compound  space group  system  method  conduction band minimum below the vacuum level [eV]
HfZrO4  Pc  (010) surface, 5.0 Å film  PBE0@PBE  2.8
monoclinic AtBa2N2(010) slab  C2/c, No. 15  film thickness 8.8 Å  rev-vdW-DF2  2.1
trigonal Cd3HgS2Te2(11-20) slab  P3m1, No. 156  film thickness 4.4 Å  AM05  3.2
IrKS2  -  (11-20) surface slab, ~11 Å thick, indexed on the ordered crystal's axes, outermost K replaced by Cs  r2SCAN  2.0
Rb2MgCl2Br2  I4/mmm  (100) surface, 5.0 Å film  PBEsol  1.9
trigonal GaO3Si(11-20) slab  P-31m, No. 162  film thickness 9.4 Å  PBEsol  4.2
SrLaAgSe3  P21/m  (100) surface, 22.9 Å film  LDA  4.3
2H-AlCuO2(10-10) slab  -  film thickness 4.9 Å  PBEsol+U  3.4